We ran ωB97X-D3(BJ) on gaseous Al(NH2)2⁺ (singlet, cation of: diamidoaluminium) and found that its Hirshfeld charge q(Al) is 1.03 e and its Hirshfeld charge per amido ligand is -0.02 e.

When gaseous AlCl2(OH2)⁺ (singlet, cation of: aquadichloroaluminium) is calculated with ωB97X-D3(BJ), the Hirshfeld charge q(Al) is 0.73 e, the Hirshfeld charge per Cl atom is -0.08 e and the Hirshfeld charge on the aqua ligand is 0.42 e.

When gaseous AlMe2(CF3)⁻ (doublet, anion of: dimethyl(trifluoromethyl)aluminium) is calculated with ωB97X-D3(BJ), the Hirshfeld charge q(Al) is 0.10 e, the net charge on each methyl ligand from Hirshfeld population analysis is -0.33 e, the Hirshfeld charge on the CF₃ group is -0.45 e, the Hirshfeld spin population on the Al atom is 0.77, the Hirshfeld spin on each CH₃ ligand is 0.08 and the trifluoromethyl ligand spin population (Hirshfeld analysis) is 0.07.

We ran ωB97X-D3(BJ) on gaseous AlH3(NH3) (name: amminetrihydridoaluminium) and found that its Hirshfeld charge q(Al) is 0.26 e, its Hirshfeld partial charge of each terminal H ligand at the Al center is -0.20 e and its Hirshfeld partial charge of the ammonia ligand is 0.32 e.

We ran ωB97X-D3(BJ) on gaseous AlMe(NH2)2⁺ (doublet, cation of: diamido(methyl)aluminium) and found that its Hirshfeld charge q(Al) is 0.73 e, its methyl ligand charge (Hirshfeld) is -0.06 e, its lowest Hirshfeld group charge among the amido ligands is -0.05 e, its maximum Hirshfeld charge among the amido ligands is 0.38 e, its Hirshfeld spin population on the Al atom is 0.02 and its Hirshfeld spin population on CH₃ is 0.00.

When gaseous AlBr2I⁺ (doublet, cation of: dibromoiodoaluminium) is calculated with ωB97X-D3(BJ), the Hirshfeld charge q(Al) is 0.55 e, the lowest net atomic charge on Br from Hirshfeld population analysis is 0.01 e, the highest Hirshfeld charge on any Br atom is 0.07 e, the Hirshfeld charge q(I) is 0.37 e, the Hirshfeld spin population on the Al atom is 0.01 and the minimum Hirshfeld spin population on any Br atom is 0.00.

We ran ωB97X-D3(BJ) on gaseous Al(EtCp)Me (name: (ethylcyclopentadienyl)(methyl)aluminium) and found that its Hirshfeld charge q(Al) is 0.27 e, its net charge on the EtCp moiety from Hirshfeld population analysis is -0.07 e, its methyl ligand charge (Hirshfeld) is -0.20 e, its Hirshfeld spin population on the Al atom is 0.68, its Hirshfeld spin population on the ethylcyclopentadienyl ligand is 0.15 and its Hirshfeld spin population on CH₃ is 0.17.

When gaseous AlMe3(SMe2)⁻ (doublet, in loosely held pieces, anion of: (dimethyl sulfide)trimethylaluminium) is calculated with ωB97X-D3(BJ), the Hirshfeld charge q(Al) is 0.37 e and the Hirshfeld spin population on the Al atom is 0.00.

When gaseous AlMe2(SiCl3)⁻ (doublet, anion of: dimethyl(trichlorosilyl)aluminium) is calculated with ωB97X-D3(BJ), the Hirshfeld charge q(Al) is 0.11 e, the net charge on each methyl ligand from Hirshfeld population analysis is -0.30 e, the Hirshfeld charge on the trichlorosilyl ligand is -0.51 e, the Hirshfeld spin population on the Al atom is 0.69, the Hirshfeld spin on each CH₃ ligand is 0.07 and the Hirshfeld spin population on the trichlorosilyl ligand is 0.16.

We ran ωB97X-D3(BJ) on gaseous AlMe2Br (name: bromodimethylaluminium) and found that its Hirshfeld charge q(Al) is 0.56 e, its net charge on each methyl ligand from Hirshfeld population analysis is -0.17 e and its Hirshfeld charge q(Br) is -0.21 e.

We ran ωB97X-D3(BJ) on gaseous Al(iPr)Cl⁻ (singlet, anion of: chloro(isopropyl)aluminium) and found that its Hirshfeld charge q(Al) is -0.14 e, its iPr group charge (Hirshfeld) is -0.45 e and its Hirshfeld charge q(Cl) is -0.40 e.

When gaseous AlCl2(OSiH3) (name: dichloro(siloxo)aluminium) is calculated with ωB97X-D3(BJ), the Hirshfeld charge q(Al) is 0.63 e, the Hirshfeld charge per Cl atom is -0.19 e and the Hirshfeld charge on the siloxo ligand is -0.26 e.

When gaseous Al(CF3)3 (name: tris(trifluoromethyl)aluminium) is calculated with ωB97X-D3(BJ), the Hirshfeld charge q(Al) is 0.61 e and the Hirshfeld charge on each trifluoromethyl ligand is -0.21 e.

We ran ωB97X-D3(BJ) on gaseous AlH2(SiH3)⁻ (doublet, anion of: dihydrido(silyl)aluminium) and found that its Hirshfeld charge q(Al) is -0.13 e, its Hirshfeld partial charge of each terminal H ligand at the Al center is -0.23 e, its silyl Hirshfeld charge is -0.40 e, its Hirshfeld spin population on the Al atom is 0.78, its Hirshfeld spin population on each terminal H atom bonded to the central Al is 0.04 and its Hirshfeld spin population of the silyl group is 0.15.

When gaseous AlBr3(NCMe) (name: (acetonitrile)tribromoaluminium) is calculated with ωB97X-D3(BJ), the Hirshfeld charge q(Al) is 0.35 e, the Hirshfeld charge per Br atom is -0.23 e and the Hirshfeld charge on the acetonitrile ligand is 0.33 e.

We ran ωB97X-D3(BJ) on gaseous AlCl2(AsH3)⁻ (singlet, in loosely held pieces, anion of: (arsine)dichloroaluminium) and found that its Hirshfeld charge q(Al) is -0.13 e, its lowest net atomic charge on Cl from Hirshfeld population analysis is -0.41 e and its highest Hirshfeld charge on any Cl atom is -0.39 e.